Simulation summary

According to r²SCAN with the gap of HSE06, with independent particles, Nb₇LaO₁₉ (P321) has a largest principal refractive index at 633 nm of 2.41.
According to r²SCAN with the gap of HSE06, with independent particles, BeZnTe₂ (Pca2₁) has a largest principal refractive index at 633 nm of 2.84.